DFT results

crystal; space group; case; method; result
Cs3BrI2; C2/m; ε_biax = +3% in the (010) plane; DFT-PBEsol; "longest Br bond length in the first coordination shell 3.997 angstrom; out-of-plane strain ε⊥ for the (010) orientation -2.180 %"
CuCoTi2; P4/mmm; -; SevenNet-0 (machine-learned potential); "elastic constant C11 124.1 GPa; elastic constant C12 132.6 GPa; elastic constant C13 115.4 GPa; elastic constant C33 136.6 GPa; elastic constant C44 39.51 GPa"